Simulation summary

Within ωB97M-V//r2SCAN+rVV10, the reaction C2H3O2* + H2O → AcOH + OH* at a full inhibitor layer of acetic acid (bound by AcOH + OH* → C2H3O2* + H2O; 6.7 per nm²) on a-HfO₂ (6.7 OH/nm²) (surface cell area 1.19 nm²) (remark: r2SCAN+rVV10 missed its lab check on layers' densities and losses; a lower path may exist; an unconfirmed saddle; one patch of a glass that a learned potential made; the top comes before the co-reactant splits) is found to have an Ea from the adsorbed state of 1.16 eV and an energy of the transition state with respect to the separated reactants of 0.56 eV.

Within rev-vdW-DF2//r2SCAN+rVV10, the reaction TiBr4 → TiBr3* + Br* on bare TiN(100) (1.16 nm² cell) (remark: r2SCAN+rVV10 missed its lab check on barriers; its electronic state is in doubt) is found to have an Ea from the adsorbed state of 0.99 eV and an energy of the transition state with respect to the separated reactants of -2.80 eV.

The reaction O-H* + Ir(MeCp)(chd) → O-Ir(chd)* + MeCpH (Ir(MeCp)(chd) = (1,3-cyclohexadiene)(methylcyclopentadienyl)iridium) on a-SiO₂ (4.1 OH/nm²) (surface cell area 1.45 nm²) was studied in ωB97M-V//r2SCAN+rVV10 (remark: r2SCAN+rVV10 missed its lab check on barriers; a lower path may exist; one patch of a glass that a learned potential made; the slab has a lower form), where its Ea from the adsorbed state equals 2.17 eV and its energy of the transition state with respect to the separated reactants equals 1.00 eV.

The reaction Si-H* + MoCl5 → Si-Cl* + MoHCl4 at a full inhibitor layer of (dimethylamino)trimethylsilane (bound by SiMe3(NMe2) + H* → SiC3H9* + C2H7N; 3.4 per nm²) on Si(100)-(2×1), with one OH and one H on each dimer, and every OH on the same side of the row (1.18 nm² cell) was studied in HSE06-D3(BJ)//r2SCAN+rVV10 (remark: not checked against measurements; from a constrained structure, not a true saddle; its electronic state is in doubt), where its Ea from the adsorbed state equals 3.53 eV.